First-principles data

Crystal; Space group; System; Theory; Remark; Result
Al9CoMoNb; P312, trigonal; neutral aluminum monovacancy (V_{Al}) (site 3 of 4), 36-atom supercell, referenced to the pure elements; MS0; doubtful: it includes the strain energy of another functional's geometry; defect formation enthalpy ΔHf 1.26 eV
ZnCdSe2; Pmn21, orthorhombic; -; PBEsol; -; bulk modulus B 58 GPa
Zn2SrF6; C2/m, monoclinic; -; LDA; doubtful; mh* (harmonic average over directions) 7.001 m₀
Sc2MgSe(11-20) slab; R-3m, rhombohedral; 9.0 Å thick; r²SCAN; -; E_vac − EF 3.20 eV
HfPt2; I4/mmm; (101) surface, 12.7 Å film; mBEEF; -; DOS near EF (about ±0.2 eV) 0.452 states/eV per atom
Ni5Pt4Mn; P4/m, tetragonal; -; PBEsol; -; bulk modulus B 227 GPa
PtRuW2(100) slab; I4/mmm, tetragonal; 7.8 Å thick; BEEF-vdW; doubtful: it includes the strain energy of another functional's geometry; surface formation energy 3.24 J m⁻²
Mo2Nb2O11; R-3m, rhombohedral; tantalum substitutional on molybdenum (Ta_{Mo}), substituted fraction x = 1/4; r2SCAN+D3(BJ); -; "net spin magnetic moment per cell 1 μB; largest local spin magnetic moment μ_spin 0.457 μB"
HfGe; -; thin (001)-oriented layer, ~10 Å thick; WC; -; E_vac − EF 3.67 eV
Ba4SbTe2Br; I4/mmm, tetragonal; -; HISS; -; calculated energy band gap 1.36 eV
Cd5HgS3Se3; P3m1; -; HSE06; -; "calculated widest band gap in the vicinity of the Fermi level 1.050 eV; calculated highest occupied to lowest unoccupied eigenvalue gap 1.050 eV"
Al2TaSr3O9; P-3m1, trigonal; silicon substitutional on aluminum (Si_{Al}), substituted fraction x = 1/6; PBEsol; -; DOS near EF (about ±0.4 eV) 0.306 states/eV per atom
Al4Ga2La(100) slab; Cmmm, orthorhombic; 6.3 Å thick; PET-OMAD-S (machine-learned potential); -; surface formation energy 0.79 J m⁻²
LaKGeS4; P21, monoclinic; neutral germanium monovacancy (V_{Ge}), 28-atom supercell, referenced to the pure elements; r²SCAN; -; defect formation enthalpy ΔHf 3.77 eV
AgW7(010) slab; Cmmm, orthorhombic; 11.1 Å thick; vdW-DF3-opt1; doubtful: it includes the strain energy of another functional's geometry; surface formation energy 3.12 J m⁻²
Sn2Mo; I4/mcm, tetragonal; neutral hydrogen interstitial (H_{i}), 24-atom host supercell; r²SCAN; -; max. displacement of host atoms 0.331 angstrom